First-principles data

| compound | symmetry | functional | result |
|---|---|---|---|
| Ra3Tc2O8 | R-3m | r2SCAN meta-GGA | me* (DOS) 3.3 m_0; electron effective density of states (Nc) at 300 K 1.5e+20 cm⁻³; ΔE to next CB (same spin) 0.04 eV; effective mass (holes) 9.2 m_0; density-of-states mass md* for holes 12 m_0; valence-band effective DOS at 300 K 9.8e+20 cm⁻³ |
| Sr2Pd3Sb2 | P21/c, no. 14 | r2SCAN+rVV10 | density of states at the Fermi level with spin-orbit coupling 0.16 per eV per atom |
| BaWO4 | I41/amd, no. 141 | r2SCAN meta-GGA | me* (DOS) 1.0 m_0; electron effective density of states (Nc) at 300 K 2.6e+19 cm⁻³; splitting between the lowest and second-lowest conduction bands 0.55 eV; effective mass (holes) 4.0 m_0; density-of-states mass md* for holes 13 m_0; valence-band effective DOS at 300 K 1.2e+21 cm⁻³ |
| Cs2Pt(IO3)6 | R-3 | r2SCAN meta-GGA | Bader volume averaged over Cs sites 32.4 Å^3; Bader volume averaged over Pt sites 12.4 Å^3; Bader volume averaged over I sites 17.3 Å^3; Bader volume averaged over O sites 15.6 Å^3 |